DFT results

With HSE06 on r2SCAN+rVV10 geometries, we obtain for Pca2_1 Hf0.5Zr0.5O2:(Gd,Ga) with 3.12% Gd and 3.12% Ga on the cation sublattice and 1.56% charge-compensating V_O on the O sublattice (stress-free boundary conditions, one quasirandom Hf15Zr15GdGaO63 simulation cell, whole-cell polarization switching that swaps polar and spacer layers) (remark: 4f levels left out) a computed band-gap energy (at the transition state) of 5.30 eV.

With HSE06 on r2SCAN+rVV10 geometries, we obtain for BaTiO3 (perovskite, 8 f.u. cell, 3 Ca in place of Ba) (one quasi-random cell, stress-free, space group Pmm2) (remark: not checked against measurements) a computed band-gap energy of 3.46 eV.

Calculations on vacancy-compensated Nd-doped Pca2₁ ZrO2, Nd on 6.25% of cation sites and vacancies on 1.56% of O sites ((111) thin film under 0% biaxial strain, one quasirandom Zr30Nd2O63 supercell) with HSE06 on r2SCAN+rVV10 geometries (remark: not checked against measurements; 4f levels left out) yield a computed band-gap energy (counting any defect levels) of 4.82 eV.

Calculations on P21/c HfO2 with 12.5% of the cations replaced by C (fully relaxed, single Hf28C4O64 SQS) with PBEsol (remark: not checked against measurements) yield a computed band-gap energy (counting any defect levels) of 3.73 eV.

With HSE06 on r2SCAN+rVV10 geometries, we obtain for polar orthorhombic (Pca21) ZrO2 with Gd on 6.25% of the cation sites and Ta on 6.25% of the cation sites (stress-free, one quasi-random Zr28Gd2Ta2O64 cell, uniform polarization reversal with the polar and spacer layers swapping roles) (remark: 4f levels left out) a computed band-gap energy (at the transition state) of 5.43 eV.

With r2SCAN+rVV10, we obtain for perovskite LaLuO3 ((001) film at +3% biaxial strain, space group P21/m) (remark: not checked against measurements; 4f levels left out) a computed band-gap energy of 5.07 eV.

Calculations on a bilayer of GaSe-type Ga2SSe (Se-Ga-Ga-S from the bottom) on H-MoTe2 in AbA BaaB stacking (bottom-up stacking notation, uppercase anions, strained into a commensurate 1×1 cell) with rev-vdW-DF2 (remark: not checked against measurements) yield a computed band-gap energy of 0.98 eV.

Calculations on polar orthorhombic (Pca21) Hf0.5Zr0.5O2 with La on 12.5% of the cation sites and Ta on 12.5% of the cation sites (stress-free, one quasi-random Hf12Zr12La4Ta4O64 cell) with HSE06 on r2SCAN+rVV10 geometries (remark: not checked against measurements; the polar phase is strongly distorted) yield a computed band-gap energy (counting any defect levels) of 5.29 eV.

With HSE06 on r2SCAN+rVV10 geometries, we obtain for the α-PbO2 phase of TiO2 with 1 La substituting for Ti and 1 F for O per 8-formula-unit cell (most stable configuration found, fully relaxed cell, P1 symmetry) (remark: not checked against measurements; the α-PbO2-type cell is partly reconstructed; the α-PbO2-type cell's phonons weren't tested) a computed band-gap energy of 4.19 eV.

Calculations on SrTiO3 (perovskite, 8 f.u. cell, 1 Zr in place of Ti) (stress-free, space group R3) with r2SCAN+rVV10 (remark: not checked against measurements) yield a computed band-gap energy of 2.64 eV.

With PBEsol, we obtain for Co-doped tetragonal (P42/nmc) HfO2 with Co on 9.38% of cation sites and compensating vacancies on 4.69% of O sites (fully relaxed, single Hf29Co3O61 SQS) (remark: not checked against measurements; the tetragonal cell is distorted, and is tetragonal only on average) a computed band-gap energy (counting any defect levels) of 0.45 eV.

With HSE06 on r2SCAN+rVV10 geometries, we obtain for wurtzite AlN containing 33.3 at.% scandium relative to total cations (ε = -2% (biaxial), (0001) film, Al32Sc16N48 SQS supercell, collective wurtzite-to-wurtzite inversion via the layered-hexagonal geometry) a computed band-gap energy (at the transition state) of 2.53 eV.

With r2SCAN+rVV10, we obtain for Zn0.67Mg0.33O:Se (wurtzite, 2.08% of anion sites substituted) (fully relaxed, single Zn32Mg16O47Se SQS) (remark: the same calculation in HSE06 missed its lab check) a computed band-gap energy (counting any defect levels) of 1.85 eV.

Calculations on Ta/N co-doped o-HfO2 (nonpolar Pbcn, Ta on 3.12% of cation sites, N on 1.56% of anion sites) (fully relaxed, single Hf31TaO63N SQS) with LDA (remark: not checked against measurements) yield a computed band-gap energy (counting any defect levels) of 3.90 eV.

With HSE06 on r2SCAN+rVV10 geometries, we obtain for TiO2 in the rutile structure with Al on 2 of the Ti sites and 1 O site left vacant in 16 formula units (lowest arrangement found, (101) film strained 50% of the way to the lattice of RuO2, space group P1) (remark: not checked against measurements; the rutile cell can't hold a distortion that may lower it; for one orientation of the dopants) a computed band-gap energy of 3.52 eV.

Calculations on wz-GaN (film orientation (0001), biaxial strain -2%, switching path: uniform, via layered hexagonal) with HSE06 on r2SCAN+rVV10 geometries yield a computed band-gap energy (at the transition state) of 3.77 eV.

With HSE06, we obtain for Cr-doped tetragonal (P42/nmc) Hf0.5Zr0.5O2 with Cr on 6.25% of cation sites and compensating vacancies on 1.56% of O sites (fully relaxed, single Hf15Zr15Cr2O63 SQS) (remark: not checked against measurements; the tetragonal cell is distorted, and is tetragonal only on average) a computed band-gap energy (counting any defect levels) of 4.07 eV.

Calculations on vacancy-compensated Sc-doped Pca2₁ ZrO2, Sc on 6.25% of cation sites and vacancies on 1.56% of O sites (fully relaxed, single Zr30Sc2O63 SQS) with LDA (remark: not checked against measurements) yield a computed band-gap energy (counting any defect levels) of 3.37 eV.

With r2SCAN, we obtain for polar orthorhombic (Pca21) ZrO2 with Ti on 6.25% of the cation sites ((001) film at -3% biaxial strain, one quasi-random Zr30Ti2O64 cell) (remark: not checked against measurements) a computed band-gap energy (counting any defect levels) of 3.46 eV.

With HSE06 on r2SCAN+rVV10 geometries, we obtain for (Zn, Nb) co-doped layered hexagonal GaN with 33.3% Zn and 16.7% Nb on the cation sites, layers held flat (fully relaxed, single Ga24Zn16Nb8N48 SQS) (remark: this method missed its lab check) a computed band-gap energy (counting any defect levels) of 2.31 eV.

With HSE06 on r2SCAN+rVV10 geometries, we obtain for Zr-doped polar orthorhombic HfO2 (Pca2₁) with Zr on 25% of cation sites (zero stress, single Hf24Zr8O64 SQS, homogeneous polarization switching via Pbcm, O ions crossing the cation planes) a computed band-gap energy (at the transition state) of 5.78 eV.

Calculations on wurtzite GaN containing 16.7 at.% gadolinium relative to total cations ((0001) thin film under +2% biaxial strain, one quasirandom Ga40Gd8N48 supercell) with HSE06 on r2SCAN+rVV10 geometries (remark: this method missed its lab check; 4f levels left out) yield a computed band-gap energy (counting any defect levels) of 2.81 eV.

Calculations on a 5-layer stack of MoS2 in AbA BaB CbC BcB CbC stacking (sites labeled bottom to top, uppercase for anions and lowercase for cations) with HSE06 on r2SCAN+rVV10 geometries (remark: not checked against measurements) yield a computed band-gap energy of 1.52 eV.

Calculations on Pca21-phase Hf0.5Zr0.5O2 with Mo on 12.5% and vacancies on 6.25% of the cation sites, the vacancies compensating the dopant charge (zero stress, single Zr14Hf12Mo4O64 SQS, homogeneous polarization switching via the tetragonal phase) with HSE06 on r2SCAN+rVV10 geometries (remark: the tetragonal structure is distorted) yield a computed band-gap energy (at the transition state) of 2.96 eV.